Computed values

Compound	System	Theory	Remark	Result
polar orthorhombic (Pca21) Hf0.5Zr0.5O2 with Mg on 3.12% of the cation sites, compensating vacancies on 1.56% of the O sites and uncompensated vacancies on 1.56% of the O sites	stress-free, one quasi-random Zr16Hf15MgO62 cell, single domain, axis 1 the long one and 3 along the polarization as counted from fluorite	LDA	not checked against measurements	e33 -1.40 C m⁻²; e31 -0.76 C m⁻²; e32 -1.29 C m⁻²; e15 -0.02 C m⁻²; e24 0.87 C m⁻²
intermediate of the OH⁻ anion cleaving the Si-O linkage of Si(CH3)(OH)2-OSiH3, an OSG low-k cluster model, in water	2 further explicit waters, etchant at 1 mol/L, associative path; at this point: adduct	ωB97M-V/SMD//B3LYP-D4	-	WBI of the Si–O bond to the leaving group 0.49; IAO net charge q(Si) of the central atom 1.77 e; net atomic charge of the leaving O from IAO population analysis -1.05 e